Calculated properties

aqueous-phase scission of the germanium–oxygen bond in Ge(OH)3-OGe(OH)3 (a molecular model for GeO2) by the OH⁻ ion, 3 further explicit waters, etchant at 1 mol/L, associative path
functional: ωB97M-V/SMD//B3LYP-D4
remark: this method missed its lab check; the change with temperature is unreliable
Gibbs free energy of activation ΔG‡ at 80 °C for the greatest climb from the reactants or any previously reached minimum: 41.1 kJ/mol
log10 of the reaction rate per bond in 1/s from the Eyring equation at 80 °C with 1 M etchant: 6.8

the aqueous cleavage of the Si-O bond of Si(OH)2F-OSi(OH)3 (a cluster model of SiO2) by H3PO4 with H3O⁺, 3 further explicit waters, etchant at 1 mol/L, its parts already together, associative path
functional: ωB97M-V/SMD//B3LYP-D4
remark: this method missed its lab check; the change with temperature is unreliable
Gibbs free energy of activation ΔG‡ at 80 °C for the greatest climb from the reactants or any previously reached minimum: 68.4 kJ/mol
log10 of the per-bond transition state theory rate in s⁻¹ at 80 °C with 1 M preformed etchant complex: 2.8
Gibbs free energy of activation ΔG‡ at 160 °C for the greatest climb from the reactants or any previously reached minimum: 87.4 kJ/mol
log10 of the per-bond transition state theory rate in s⁻¹ at 160 °C with 1 M preformed etchant complex: 2.4